DFT results

Task: estimate the AM05 result for TaVB₄ [Pmma].
Answer: density of states N(E) averaged over approximately E_F ± 0.4 eV 0.406 states/eV per atom